Computed values

the aqueous cleavage of the Si-O bond of Si((CH2)3NH2)(OH)2-OSiH3 (a cluster model of a low-k film or a silane's monolayer) by water (3 further explicit waters, in pure water, associative path) was studied in ωB97M-V/C-PCM//B3LYP-D4 (remark: this method missed its lab check), where its Gibbs energy barrier at 25 °C (largest rise from the reactants or any minimum reached first) equals 63.3 kJ/mol and its log10 of the Eyring rate per bond in s⁻¹ (25 °C, in pure water) equals 1.7.
LaCoAl₄ in No. 51 (relaxed using the r2SCAN functional, b the shortest axis and a the longest) was studied in r²SCAN + Boltzmann transport with a constant mean free path (remark: not checked against measurements), where its transverse orbital magnetoresistance Δρ/ρ (averaged over three axes, with field times mean free path at 100 T nm) equals 3.7 %, its transverse orbital magnetoresistance Δρ/ρ (averaged over three axes, with field times mean free path at 1000 T nm) equals 88 %, its longitudinal orbital magnetoresistance Δρ/ρ (averaged over three axes, with field times mean free path at 100 T nm) equals 0.94 % and its longitudinal orbital magnetoresistance Δρ/ρ (averaged over three axes, with field times mean free path at 1000 T nm) equals 9.1 %.
Within LAK on r²SCAN geometries, an O atom (bonded to 2 In and 1 Ga; 3.39 Å from the defect) at interstitial H (charge -1; as a hydroxyl; nearest metals In at 2.7 Å, In at 2.7 Å, In at 2.9 Å, In at 3.0 Å and Ga at 3.0 Å) in amorphous In-Ga-Zn oxide (In:Ga:Zn = 3:1:1) (remark: such values missed their lab check; a learned potential made the glass; metals trap two of the electrons, and in HSE06 such forms are almost never as stable as charge +1) is found to have a quadrupole coupling C_Q of ¹⁷O of 3.91 MHz.
gaseous AgCl(PMe3) (name: chloro(trimethylphosphine)silver) was studied in ωB97M-V//ωB97X-D3(BJ) (remark: the ion is at best metastable), where its Ag 5s share of the extra electron's orbital in the relaxed anion equals 70 %, its P 3s share of the extra electron's orbital in the relaxed anion equals 4 %, its share of the extra electron's orbital in the relaxed anion that lies outside the free atoms' occupied shells equals 16 % and its root-mean-square radius of the extra electron's orbital in the relaxed anion equals 2.6 Å.
V_OH defect (one H inside an O vacancy) in amorphous InGaZnO₄ (q = 0, H–In = 1.80 and 2.30 Å, nearest O at 2.65 Å from H) was studied in r²SCAN (remark: a learned potential made the glass), where its Bader charge of H equals -0.45 e.
Within rev-vdW-DF2//r²SCAN+rVV10, the reaction Hf(dmae)* + Cl* + Hdmae(g) → Hf(dmae)2* + HCl(g) (dmae = 2-dimethylaminoethoxide) at a top Hf atom (originally bonded to 4 O and 3 Cl) on chlorinated monoclinic HfO2(-111), with 9.2 Cl per nm² (1.31 nm² cell) (remark: not checked against measurements; includes the strain of a crowded layer; may include a rearrangement of the surface) is found to have a reaction energy of the ligand's uptake of -0.27 eV.
An In atom (with a share of the trapped electrons; neighbours O at 2.14, 2.22, 2.23, 2.25 and 2.32 Å; nearest metal In at 2.94 Å; 2.48 Å from the defect) at interstitial H (charge -1; as a hydroxyl; nearest metals In at 2.5 Å, In at 2.5 Å, In at 2.6 Å, In at 2.8 Å and In at 2.8 Å) in amorphous-phase In₂O₃ was studied in r²SCAN (remark: such values missed their lab check, which had only other elements; a learned potential made the glass; it may ionize in a larger cell; metals trap two of the electrons, and in HSE06 such forms are almost never as stable as charge +1; includes a lasting rearrangement of the glass), where its quadrupole coupling C_Q of ¹¹⁵In equals 190 MHz and its field-gradient asymmetry η equals 0.02.
Within CCSD(T)//ωB97X-D3(BJ), the gas-phase dissociative electron attachment e⁻ + SiEt2Cl → SiEt2⁻ + Cl (remark: not checked against measurements) is found to have a thermochemical threshold energy at 0 K of 3.19 eV.